r²SCAN run on TlNiO3 (thallium nickelate) (Pnma), (1 2 1) slab finished: surface energy = 0.96 J/m2
r2SCAN+rVV10 run on chalcopyrite zinc germanium arsenide (I-42d), (2 1 1) slab finished: surface energy = 0.91 J/m2
r²SCAN run on MgB2C6 (P2_1/c), (0 0 1) slab finished: surface energy = 0.87 J/m2
r²SCAN run on Be4ZrN4 (I4/m), (1 1 0) slab finished: surface energy = 1.75 J/m2
r²SCAN run on Li2Ba2Mn6P4OSe2 (I4/mmm), (1 0 7) slab finished: surface energy = 0.66 J/m2
r²SCAN run on Ti4Mn2InSn (P-4m2), (1 0 3) slab finished: surface energy = 1.58 J/m2
r²SCAN run on Mn2Fe3Ge (P6_3/mmc), (11-23) slab finished: surface energy = 1.84 J/m2
r²SCAN run on FeNiAs (P4/nmm), (102) surface finished: surface energy = 0.94 J/m2
r²SCAN run on Si7C (P-43m), (2 1 0) slab finished: surface energy = 1.33 J/m2
r²SCAN run on orthorhombic lanthanum ferrite, (1 1 2) slab (remark: perhaps lowered by a distortion) finished: surface energy = 1.09 J/m2
r2SCAN+rVV10 run on Cs3Ba2SrBi3 (Amm2), (102) surface finished: surface energy = 0.42 J/m2
r²SCAN run on Zn4Ge4SbAs7 (F-43m), (1 1 1) slab finished: surface energy = 0.36 J/m2
r²SCAN run on NaCaP (P4/nmm), (1 1 1) slab finished: surface energy = 0.61 J/m2
r²SCAN run on Y6FeNi (P21/m), (031) surface finished: surface energy = 1.02 J/m2
r2SCAN+U run on MnFe2O4 (manganese ferrite) (Cmcm), (0 0 1) slab (remark: may be polar) finished: surface energy = 1.11 J/m2
r²SCAN run on Zr3Os3BeSi2 (P-62m), (10-12) slab finished: surface energy = 2.81 J/m2
r²SCAN run on PaTiN3 (Pnma), (021) surface finished: surface energy = 1.67 J/m2
r²SCAN run on Ca5LaCo6N6 (C222), (001) surface finished: surface energy = 1.34 J/m2
r2SCAN+U run on Ni3Fe2CrO7F (Imma), (011) surface finished: surface energy = 1.61 J/m2
r2SCAN+rVV10 run on As9F (P-3), (0001) slab finished: surface energy = 0.13 J/m2
r²SCAN run on MgB12H9 (Cm), (1 1 1) slab (remark: may be polar) finished: surface energy = 0.56 J/m2
r2SCAN+D4 run on YSbSe (P4/nmm), (101) surface finished: surface energy = 0.67 J/m2
r²SCAN run on Zr10CoPd10Pb9Bi (Pmm2), (0 1 0) slab finished: surface energy = 1.23 J/m2
r²SCAN run on Nb2Fe (I4/mmm), (1 0 3) slab finished: surface energy = 2.31 J/m2